Simulation summary

Sn3Ge12Pb (No. 156), uniaxial strain ε = -1% along [11-20] | WC | computed band gap 0.00 eV
Hf2IrPdSi2 (Pmc21) | DFT (PBEsol) | density of states within about 0.4 eV of the Fermi level 0.508 states/eV per atom | energy relative to the P21/c order 11.65 meV/atom
Pb5ZnSe3Te3 (No. 156) | r2SCAN meta-GGA | volume 30.9 Å³/atom
CoRhAu (No. 129) | rMS-RPBEl | density of states within about 0.2 eV of the Fermi level 1.191 states/eV per atom | spin polarisation near the Fermi level -26.63 % | largest spin moment on one atom 1.997 μB
IrFeZn6 (No. 25) | DFT-LDA (remark: not the ground state) | magnetic moment 0.23 μB/atom
C6H8I4Hg2N2 (No. 2) | r2SCAN+D3(BJ) | formation energy -0.23 eV/atom
BaRh3Sn2 (No. 191) | HSE06 hybrid DFT | density of states within about 0.2 eV of the Fermi level 0.244 states/eV per atom
Mg6Rh8ZnCd (No. 65) | DFT (PBEsol) | density of states within about 0.4 eV of the Fermi level 0.866 states/eV per atom